## HfPd6Cd in P4/mmm
PET-OMat-S (machine-learned potential) results
second-order elastic constant C44: 82.46 GPa
Hill-averaged Poisson ratio: 0.334
longitudinal sound speed in the polycrystalline material: 4.333 km s⁻¹
aggregate shear-wave velocity VS: 2.162 km s⁻¹
θD^el: 284.9 K

## TaCo2Sb2 in P-3m1
PET-OMat-S (machine-learned potential) results
second-order elastic constant C44: 1.57 GPa
Hill-averaged Poisson ratio: 0.240

## VPd2Zn in P4/mmm
PET-OMAD-S (machine-learned potential) results
second-order elastic constant C44: 103.6 GPa
Hill-averaged Poisson ratio: 0.317
longitudinal sound speed in the polycrystalline material: 5.285 km s⁻¹
aggregate shear-wave velocity VS: 2.738 km s⁻¹
θD^el: 381.4 K

## CaZnAgGa in F-43m
PBEsol results
second-order elastic constant C44: 7.00 GPa
orientationally averaged unscreened plasma frequency: 5.861 eV
direction-averaged resistivity scaling figure of merit (ρ0λ): 12.11 10⁻¹⁶ Ω m²
Hill-averaged Poisson ratio: 0.438
longitudinal sound speed in the polycrystalline material: 3.355 km s⁻¹
aggregate shear-wave velocity VS: 1.119 km s⁻¹

## Li2RaSiS4 in I-42m
PET-MAD-S 1.6 (machine-learned potential) results
second-order elastic constant C44: 11.39 GPa
Hill-averaged Poisson ratio: 0.342
longitudinal sound speed in the polycrystalline material: 4.313 km s⁻¹
aggregate shear-wave velocity VS: 2.114 km s⁻¹
θD^el: 247.2 K

## SrPtO3 in P6322
SevenNet-0 (machine-learned potential) results
second-order elastic constant C44: 32.28 GPa
highest phonon frequency at q = 0 for the cell used in the calculation: 582.0 cm⁻¹
Hill-averaged Poisson ratio: 0.345
longitudinal sound speed in the polycrystalline material: 4.257 km s⁻¹
aggregate shear-wave velocity VS: 2.069 km s⁻¹
θD^el: 274.5 K

## RbMgBi in P4/nmm
PET-OMat-S (machine-learned potential) results
second-order elastic constant C44: 9.73 GPa
Hill-averaged Poisson ratio: 0.229
longitudinal sound speed in the polycrystalline material: 2.634 km s⁻¹
aggregate shear-wave velocity VS: 1.561 km s⁻¹
θD^el: 154.2 K

## MgYCuZn in F-43m
HSE06 results
second-order elastic constant C44: 39.21 GPa
Hill-averaged Poisson ratio: 0.280
longitudinal sound speed in the polycrystalline material: 4.561 km s⁻¹
aggregate shear-wave velocity VS: 2.522 km s⁻¹
θD^el: 312.0 K